| formula | symmetry | system | method | remark | result |
|---|---|---|---|---|---|
| trigonal Zr$_2$TiMo$_3$N$_6$ | P312, No. 149 | - | r2SCAN+D3(BJ)-ATM | doubtful: the cell's symmetry or starting geometry may have kept it from a lower structure | density of states within about 0.4 eV of the Fermi level 0.335 states/eV per atom |
| CoIn | P6/mmm | (10-10) surface, 10.4 Å film | DFT-HSE06 | doubtful | spin polarisation near the Fermi level -11.88 % |
| triclinic In$_2$HgTe$_2$ | P$\bar{1}$, No. 2 | Cd$_{In}$ center (next to 2 Hg and 4 Te), 1/12 substitution | DFT-r2SCAN | - | substitution energy 0.01 eV |
| monoclinic Na$_3$FeSiCO$_7$ | P2$_1$/m, No. 11 | - | DFT-r2SCAN | not the ground state | formation energy -2.14 eV/atom |
| monoclinic Ca$_2$Fe$_2$Ge$_2$N | C2/m, No. 12 | C$_{N}$ center, 1/4 substitution | r2SCAN+rVV10 | doubtful: it includes the strain energy of another functional's geometry | substitution energy 1.36 eV |
| LaCuZnGa2 | I-4m2 | neutral Cu vacancy, 25-atom cell, from the pure elements | DFT-r2SCAN | - | formation energy 0.99 eV |
| tetragonal LaGe$_2$TaO$_8$ | I$\bar{4}$, No. 82 | In$_{Ge}$ center (site 1 of 2), 1/4 substitution | DFT-PBEsol | - | net spin moment of the cell 1 μB; largest spin moment on one atom 0.459 μB |
| monoclinic K$_2$HTiF$_7$ | P2$_1$/m, No. 11 | S$_{F}$ center (site 2 of 5), 1/28 substitution | DD-r2SCANH | - | calculated widest gap near the Fermi level 5.857 eV; calculated gap between filled and empty levels 5.857 eV; net spin moment of the cell 1 μB |
| tetragonal AgCuAl$_2$Se$_4$(100) surface | I$\bar{4}$2m, No. 121 | 14.0 Å thin film | DFT (LDA) | - | electron affinity 5.26 eV |
| orthorhombic La$_5$Ni$_2$Al | Fmmm, No. 69 | Fe$_{Ni}$ center, 1/8 substitution | DFT-HSE06 | doubtful: a missing or small moment may come from starting with too little spin, or none | substitution energy 2.37 eV |
| FePd5 | Cmmm | (010) surface, 22.9 Å film | MEAM (force field) | - | surface energy 1.78 J/m2 |
| hexagonal MgRuO$_3$ | P6$_3$22, No. 182 | - | HSEsol | - | calculated band gap 0.00 eV |
| trigonal BSe | P$\bar{3}$m1, No. 164 | - | r2SCAN+D4 | - | volume 16.5 Å³/atom |
| TiCoNiZn | I-4m2 | Ir substituting for Co, 1 in 8 | mBEEF | doubtful: it includes the strain energy of another functional's geometry | substitution energy -0.79 eV |
| Mg6PtAg2 | P-3m1 | (10-11) surface, 3.7 Å film | DFT-r2SCAN | - | mean distance to the nearest neighbour 2.678 Å; distance between the film's outermost nuclei 2.751 Å; shortest distance between two atoms 2.557 Å |
| monoclinic Na$_2$ZnGeO$_4$ | Pc, No. 7 | N$_{O}$ center (site 1 of 4), 1/16 substitution | DD-r2SCANH | - | calculated widest gap near the Fermi level 5.065 eV; calculated gap between filled and empty levels 5.065 eV; net spin moment of the cell 1 μB; largest spin moment on one atom 0.608 μB |
| Ga2AlPAs2 | Imm2 | (010) surface, 5.9 Å film | HLE16 | - | ionization potential 6.70 eV |
| trigonal Pt$_2$Ag(10$\bar{1}$1) surface | P$\bar{3}$m1, No. 164 | 13.6 Å thin film | optB86b-vdW | - | calculated band gap 0.00 eV |
| monoclinic RuAsSe(001) surface | P2$_1$/c, No. 14 | 8.5 Å thin film | MVS | doubtful: a missing or small moment may come from starting with too little spin, or none | work function 5.02 eV |
| tetragonal TiCo$_2$Sn(110) surface | P4/mmm, No. 123 | 8.7 Å thin film | v2-sregTM | doubtful | largest spin moment on one atom 0.920 μB |
| orthorhombic Gd$_3$SbO$_7$ | Cmcm, No. 63 | H$_{O}$ center (site 1 of 4), 1/28 substitution | DFT-PBEsol | - | lattice constant a 7.425 Å; lattice constant b 10.63 Å; lattice constant c 7.570 Å; mean distance from the doped site to its 4 nearest neighbours 2.410 Å; change in volume per atom 0.408 % |
| monoclinic Ni$_2$AlSi$_2$Ge | P2$_1$, No. 4 | - | DFT-HSE06 | - | formation energy -0.41 eV/atom |
| monoclinic Hf$_2$PdSi$_2$(010) surface | C2/m, No. 12 | 7.8 Å thin film | DFT-HSE06 | - | work function 4.28 eV |
| In$_2$Si$_2$P$_3$Br$_3$ | - | Cd$_{In}$ center in a sheet, 16.7% Cd-doped | DFT-r2SCAN | doubtful | work function 6.02 eV |